{"compound": "hexagonal molybdenum monophosphide(11-22) slab", "method": "r2SCAN+rVV10", "surface energy [J/m²]": 2.5}
{"compound": "SrCu3O4", "space_group": "Cmmm", "method": "r2SCAN", "formation energy [eV per atom]": -1.3}
{"compound": "Mg2HgZnSe4", "space_group": "I-42m", "method": "r2SCAN", "shear modulus [GPa]": 19, "Young's modulus [GPa]": 51}
{"compound": "BaZrTeO6", "space_group": "P-31c", "method": "r2SCAN", "magnetic moment [μB per atom]": 0.0}
{"compound": "beta-LaYbS3(023) slab", "method": "r2SCAN+rVV10", "surface energy [J/m²]": 0.9}
{"compound": "Ni2MnGa", "space_group": "I4/mmm", "method": "r2SCAN", "magnetic moment [μB per atom]": 1.2, "experimental value": "Ni2MnGa (phase not stated): saturation moment per atom 1.04 μB (ground-state moment)"}
{"compound": "zirconium orthosilicate", "space_group": "I41/amd", "method": "G0W0@r2SCAN (with r2SCAN's spin-orbit coupling added)", "theoretical excess of the least direct gap over the band gap by G0W0 with spin-orbit coupling [eV]": 0.29}
{"compound": "Ti5Si4(301) slab", "space_group": "Pnma", "method": "PBEsol", "work function [eV]": 4.0}
{"compound": "Dy4Te3S4", "space_group": "C2/m", "method": "HSE06", "remark": "4f levels left out", "theoretical least direct gap [eV]": 2.14, "theoretical band gap with spin-orbit coupling [eV]": 2.05}
{"compound": "Ti3Fe5P4", "space_group": "Pm", "method": "r2SCAN", "largest atomic moment [μB]": 2.75, "magnetisation [T]": 0.00, "size of the spin polarisation at Fermi level [%]": 0.00, "lead of parallel spins over the best other order [meV per magnetic atom]": -26}
{"compound": "La2Zn5Al", "space_group": "Cmcm", "method": "r2SCAN+rVV10", "formation energy [eV per atom]": -0.4}
{"compound": "Ba6CuAg", "space_group": "P-31c", "method": "r2SCAN", "bulk modulus [GPa]": 11}
{"compound": "Sn6SiO8", "space_group": "P63mc", "method": "r2SCAN", "depth of the self-trapped hole's level [eV]": 0.77, "hole self-trapping energy [eV]": 0.534}
{"compound": "BaAl4O7", "space_group": "Pnma", "method": "HSE06", "theoretical band gap [eV]": 6.0}
{"compound": "Sr2MnMoO6", "space_group": "P21/c", "method": "r2SCAN", "bulk modulus [GPa]": 135}
{"compound": "In2Zr3Te6", "space_group": "C2/m", "method": "r2SCAN+rVV10", "bulk modulus [GPa]": 33}
{"compound": "Ba3Sc2O7", "space_group": "I4/mmm", "method": "r2SCAN", "remark": "with most of the surface rearranged", "elongation of the equilibrium shape": 1, "flatness of the equilibrium shape": 1.12, "mean surface energy of the equilibrium shape [J/m²]": 0.593, "formation energy of a 5 nm particle [eV per atom]": -2.942, "sphericity of the equilibrium shape": 0.87}
{"compound": "Bi4As2S3", "space_group": "P-3m1", "system": "interstitial chlorine atom (Cl(i))", "method": "the study of a defect (r2SCAN+rVV10, against HSE06's band edges)", "defect's formation energy in mid-gap, under the growth that favours it [eV]": -0.27, "interstitial's formation energy in mid-gap, from its element [eV]": -1.97}
{"compound": "titanium diantimonide", "space_group": "I4/mcm", "method": "r2SCAN", "formation energy [eV per atom]": -0.4}
{"compound": "Zr2CoAl3(21-31) slab", "space_group": "R-3m", "method": "r2SCAN", "surface energy [J/m²]": 2.0}
{"compound": "SmBiO4", "space_group": "C2/c", "method": "r2SCAN", "volume [Å³ per atom]": 14}
{"compound": "HfTeO5", "space_group": "C2/c", "method": "r2SCAN", "density-of-states mass of the electrons [mₑ]": 0.63, "density-of-states mass of the holes [mₑ]": 2.26, "electrons' least distance to the next band, among the states near their edge [eV]": 1.93, "electron mass in the lightest direction [mₑ]": 0.35, "electron mass in the heaviest direction [mₑ]": 1.18, "distance from the electrons' edge to the other spin's [eV]": 0.00}
{"compound": "Ta2VSe2S4", "space_group": "C2/m", "method": "r2SCAN+rVV10", "formation energy [eV per atom]": -1.1}
{"compound": "D022 TaAl3", "space_group": "I4/mmm", "system": "(101) surface", "method": "r2SCAN", "work function [eV]": 4.4, "experimental value": "TaAl3 (phase not stated): work function 3 eV (1500 K, approximate)"}
{"compound": "Mo2Ni", "space_group": "I4/mmm", "method": "r2SCAN", "volume [Å³ per atom]": 14}
{"compound": "caesium triiodide(110) slab", "space_group": "Pnma", "method": "r2SCAN+rVV10", "surface energy [J/m²]": 0.2}
{"compound": "MnV2O5", "space_group": "Cmcm", "system": "(010) surface", "method": "r2SCAN+U", "adsorption energy of H on an anion [eV]": -0.38}
{"compound": "corundum-type Mg4Ta2O9(10-12) slab", "method": "HSE06, as a correction to r2SCAN", "ionisation energy by HSE06 [eV]": 8.28, "electron affinity by HSE06 [eV]": 2.25}
{"compound": "La3Ga4Ge4(10-4) slab", "space_group": "P2/m", "method": "r2SCAN+rVV10", "work function [eV]": 3.9}
{"compound": "ThFe2SiC(131) slab", "space_group": "Cmcm", "system": "no spin", "method": "PBEsol", "surface energy [J/m²]": 2.4}
{"compound": "Zr3GeO8(001) slab", "space_group": "I-42m", "method": "r2SCAN+rVV10", "semilocal electron affinity [eV]": 3.39, "semilocal ionisation energy [eV]": 7.98}
{"compound": "BaGaN(110) slab", "space_group": "P4/nmm", "method": "r2SCAN", "work function [eV]": 2.4}